DFT results

Calculations on Tl3H2F in Immm (at 1.5 GPa) with HSEsol+SOC (remark: doubtful: it relaxed to a cell whose proportions differ from the given one's by over 8%) yield a volume of 16.8 Å³/atom.